[HSE06 on r2SCAN geometries] reduced-density amorphous InGaZnO4 (ρ = 5.24 g cm⁻³), O atom (bonded to 2 Ga and 1 Zn at 1.83 to 1.97 Å), defect-free, quenched sample 5 (remark: such values missed their lab check; a learned potential made the glass): quadrupole coupling C_Q of ¹⁷O = 4.90 MHz